DFT-r2SCAN gives AuCoLa2C in P4/mmm, no. 123 a ⟨q_Bader⟩(La) of 1.54 e, a ⟨q_Bader⟩(Co) of -0.12 e, a ⟨q_Bader⟩(Au) of -1.40 e and a ⟨q_Bader⟩(C) of -1.56 e. r2SCAN+rVV10 gives Bi2Hg in C2/c, no. 15 a ⟨q_Bader⟩(Hg) of -0.10 e and a ⟨q_Bader⟩(Bi) of 0.05 e. r2SCAN+rVV10 gives UBr3Cl in C2/m, no. 12 a ⟨q_Bader⟩(U) of 2.26 e, a ⟨q_Bader⟩(Br) of -0.54 e and a ⟨q_Bader⟩(Cl) of -0.63 e. r2SCAN+rVV10 gives BiTiS3 in Pnma a ⟨q_Bader⟩(Bi) of 1.33 e, a ⟨q_Bader⟩(Ti) of 1.71 e and a ⟨q_Bader⟩(S) of -1.01 e. r2SCAN+rVV10 gives thulium tritelluride in Cmcm, no. 63 a ⟨q_Bader⟩(Tm) of 1.75 e and a ⟨q_Bader⟩(Te) of -0.58 e. r2SCAN+rVV10 gives Tl2CuHgBr5 in Cmc21 a ⟨q_Bader⟩(Tl) of 0.69 e, a ⟨q_Bader⟩(Cu) of 0.54 e, a ⟨q_Bader⟩(Hg) of 0.75 e and a ⟨q_Bader⟩(Br) of -0.53 e. r2SCAN+rVV10 predicts that AuPaBr6 in P-1 has a ⟨q_Bader⟩(Au) of 0.22 e, a ⟨q_Bader⟩(Pa) of 2.41 e and a ⟨q_Bader⟩(Br) of -0.44 e. r2SCAN+U gives SnMnSbO6 in C2/c, no. 15 a ⟨q_Bader⟩(Mn) of 1.92 e, a ⟨q_Bader⟩(Sn) of 2.56 e, a ⟨q_Bader⟩(Sb) of 3.04 e and a ⟨q_Bader⟩(O) of -1.25 e. r2SCAN+rVV10 gives NpCsSe2F in P21/m, no. 11 a ⟨q_Bader⟩(Cs) of 0.85 e, a ⟨q_Bader⟩(Np) of 2.08 e, a ⟨q_Bader⟩(Se) of -1.09 e and a ⟨q_Bader⟩(F) of -0.76 e. r2SCAN+rVV10 predicts that LaAgSeS in R-3m has a ⟨q_Bader⟩(Ag) of 0.30 e, a ⟨q_Bader⟩(La) of 1.89 e, a ⟨q_Bader⟩(Se) of -0.96 e and a ⟨q_Bader⟩(S) of -1.23 e. DFT-r2SCAN predicts that Al6GaRu5 in Immm, no. 71 has a ⟨q_Bader⟩(Ru) of -2.34 e, a ⟨q_Bader⟩(Ga) of -0.32 e and a ⟨q_Bader⟩(Al) of 2.01 e. DFT-r2SCAN predicts that CsSeO3F in P21/c, no. 14 has a ⟨q_Bader⟩(Cs) of 0.94 e, a ⟨q_Bader⟩(Se) of 2.95 e, a ⟨q_Bader⟩(O) of -1.08 e and a ⟨q_Bader⟩(F) of -0.66 e. DFT-r2SCAN predicts that Zr2ScMgN4 in Imma, no. 74 has a ⟨q_Bader⟩(Mg) of 1.72 e, a ⟨q_Bader⟩(Sc) of 1.83 e, a ⟨q_Bader⟩(Zr) of 2.18 e and a ⟨q_Bader⟩(N) of -1.98 e. DFT-r2SCAN gives Ru4Sc5Ge in P4/mmm, no. 123 a ⟨q_Bader⟩(Sc) of 1.48 e, a ⟨q_Bader⟩(Ru) of -1.54 e and a ⟨q_Bader⟩(Ge) of -1.24 e. r2SCAN+rVV10 gives AuHgRb2I6 in C2/m, no. 12 a ⟨q_Bader⟩(Rb) of 0.85 e, a ⟨q_Bader⟩(Hg) of 0.41 e, a ⟨q_Bader⟩(Au) of 0.14 e and a ⟨q_Bader⟩(I) of -0.37 e. DFT-r2SCAN gives Rh2Mg5Ca in Immm, no. 71 a ⟨q_Bader⟩(Ca) of 1.39 e, a ⟨q_Bader⟩(Mg) of 1.28 e and a ⟨q_Bader⟩(Rh) of -3.90 e.